1. AlCu₄La (Cmmm, No. 65), Hᵢ: r²SCAN binding energy of a single interstitial H atom 0.26 eV, volume occupied by a single inserted H atom 1.3 Å³, M_tot(host cell + one H atom) − M_tot(host cell) 0.00 Bohr magnetons
2. Li2BeSiO4 (I-4), neutral Si vacancy: GGA-PBEsol vacancy-induced Δμ_tot 0.00 Bohr magnetons
3. tetragonal rutile SnO₂: r²SCAN+rVV10 E_f -2.0 eV per atom [observed: formation enthalpy -580.7 kJ/mol (tetragonal, 298 K)]
4. InAsO4 (I41/a): r²SCAN+rVV10, averaged at 300 K ⟨m_h*⟩ 4.32 m0